First-principles data

MoZr3Si2 (Cmmm); PBEsol; Debye temperature derived from elastic moduli: 383.8 K
InTl2Co4Mn (Pmmm); PBEsol; Debye temperature derived from elastic moduli: 296.2 K